First-principles data

the PtGe4 (001) surface (P4/nbm) (9.7 Å thick) was studied in GGA-PBEsol, where its surface energy per unit area equals 0.64 J/m².